Simulation summary

| formula | space group | case | functional | remark | result |
|---|---|---|---|---|---|
| GeTa2O6 | Cc | - | DFT (r2SCAN) | - | energy above hull (E_hull) 18 meV/atom; E_coh 6.78 eV atom⁻¹; ρ 7.74 g/cm^3; formation energy per atom including spin-orbit coupling -2.685 eV atom⁻¹ |
| SnPt2S6 | C2/m | samarium-on-platinum substitution | r²SCAN+rVV10 with HSE06 band edges | further charges may be stable; 4f levels left out | (1-/0) CTL above the VBM 0.50 eV; (1-/0) CTL below the CBM 1.43 eV |